Calculated properties

Ni2AuIn (space group P4/mmm) / r2SCAN (remark: doubtful) / mean carrier speed at the Fermi energy: 3.821 10⁵ m/s